- FeCo2 in P4/mmm: r2SCAN crystal density 8.54 g/cm³, energy above the convex hull of competing phases 11 meV per atom, crystal binding energy relative to isolated atoms 4.84 eV/atom, density of states at the Fermi energy 0.72 per eV per atom
- Y2OBr2 in P-3m1: r2SCAN+rVV10 bulk modulus B 43 GPa
- TlSn2Br5 in I4/mcm, (101) slab: r2SCAN+rVV10 adsorption energy of CO calculated with this run's functional -0.265 eV, adsorbate bond length d(CO) 1.126 Å
- Sr2Ca2Bi2O in I4/mmm: DD-r2SCANH with spin-orbit coupling DD-r2SCANH minimum direct gap minus fundamental gap 0.13 eV
- Li2CdSb in Fm-3m, (111) slab: r2SCAN+rVV10 surface energy per unit area 0.5 J m⁻²
- Ca2Pt2Sn3 in Cmcm: r2SCAN+rVV10 elongation of the equilibrium crystal shape 1.05, particle flatness (Wulff model) 1.003, largest {hkl} Wulff area fraction 20 %, Wulff-averaged surface energy 0.90 J m⁻², formation energy E_f of 5 nm NPs -0.566 eV/atom, degree of sphericity of the equilibrium crystal habit 0.95
- Ca2SnO4 in Pbam: r2SCAN+U, scaled to measurement E_em(Mn²⁺) from r²SCAN+U 1.75 eV
- CsIr2O6 in Fd-3m: r2SCAN bulk modulus B 138 GPa